Computed values

clean copper (111) surface, reaction Ru(EtCp)2 → C14H17Ru* + H* (by C-H scission; Ru(EtCp)2 = bis(ethylcyclopentadienyl)ruthenium) at a full inhibitor layer of 3-hexyne (bound by hexyne → C6H9* + ½ H2; 2.7 per nm²), less one molecule per cell,, supercell area of 1.48 nm² by r²SCAN+rVV10 (remark: the inhibitors move aside, over an unknown barrier) => QTAIM charge of the reacting Cu atom at the transition state 0.20 e, QTAIM charge of the reacting C atom at the transition state -0.28 e, QTAIM charge of the reacting H atom at the transition state -0.10 e